DFT results

| compound | space group | method | result |
|---|---|---|---|
| LiBe3GaS5 | P1 | DFT (r2SCAN) | energy above the convex hull of competing phases 35 meV atom⁻¹ |
| TlSbSe2 | R3m | DFT (r2SCAN) | energy above the convex hull of competing phases 24 meV atom⁻¹ |
| In(NO2)Cl2 | C2/c | rev-vdW-DF2 | energy above the convex hull of competing phases 91 meV atom⁻¹ |
| NaAuSi | Imm2 | DFT (r2SCAN) | energy above the convex hull of competing phases -24 meV atom⁻¹ |
| BaTaNbO6 | Pc | DFT (r2SCAN) | energy above the convex hull of competing phases 1 meV atom⁻¹ |
| Rb2Zn2TeS4 | C2/m | r2SCAN+rVV10 | energy above the convex hull of competing phases 84 meV atom⁻¹ |
| CaP2O6 | C2/c | DFT (r2SCAN) | energy above the convex hull of competing phases 14 meV atom⁻¹ |
| Tl3Ag2Te6 | I4/mmm | r2SCAN+rVV10 | energy above the convex hull of competing phases 14 meV atom⁻¹; Fermi-level density of states 0.40 per eV per atom |
| CaRhCuZn3 | P-6m2 | DFT (r2SCAN) | energy above the convex hull of competing phases 5 meV atom⁻¹; Fermi-level density of states 0.37 per eV per atom |
| CaYNiH5 | Imm2 | DFT (r2SCAN) | energy above the convex hull of competing phases 32 meV atom⁻¹; Fermi-level density of states 0.20 per eV per atom |
| FrLaO2 | P63/mmc | hybrid DFT (HSE06) | energy above the convex hull of competing phases -14 meV atom⁻¹ |
| Na6Te5 | Imm2 | DFT (r2SCAN) | energy above the convex hull of competing phases 81 meV atom⁻¹ |
| Cs4Cu2PdS6 | C2/m | DFT (r2SCAN) | energy above the convex hull of competing phases 31 meV atom⁻¹ |
| K2NbSbO6 | R-3m | DFT (r2SCAN) | energy above the convex hull of competing phases 26 meV atom⁻¹ |
| ordered Hg0.25Cd0.75Se | C2/m | r2SCAN+rVV10 | energy above the convex hull of competing phases 105 meV atom⁻¹ |
| KLiO | Cmce | r2SCAN+U | energy above the convex hull of competing phases 8 meV atom⁻¹ |
| Sr3ScSbSe3 | P4/mmm | r2SCAN+rVV10 | energy above the convex hull of competing phases 96 meV atom⁻¹ |
| HfCu2P2 | P-3m1 | DFT (r2SCAN) | energy above the convex hull of competing phases -64 meV atom⁻¹ |
| SnSb2Te | R-3m | DFT (r2SCAN) | energy above the convex hull of competing phases 110 meV atom⁻¹; Fermi-level density of states 0.17 per eV per atom |
| Cs2Nb3Sn5Br | R-3m | DFT (r2SCAN) | energy above the convex hull of competing phases 116 meV atom⁻¹; Fermi-level density of states 0.41 per eV per atom |
| Au2HgAs2 | Cmcm | r2SCAN+rVV10 | energy above the convex hull of competing phases 25 meV atom⁻¹ |
| LiScB2C2 | P-6m2 | DFT (r2SCAN) | energy above the convex hull of competing phases 64 meV atom⁻¹; Fermi-level density of states 0.18 per eV per atom |
| LiAlSn | P63mc | DFT (r2SCAN) | energy above the convex hull of competing phases 11 meV atom⁻¹; Fermi-level density of states 0.02 per eV per atom |
| Ba2ZrS4 | I4/mmm | DFT (r2SCAN) | energy above the convex hull of competing phases -3 meV atom⁻¹ |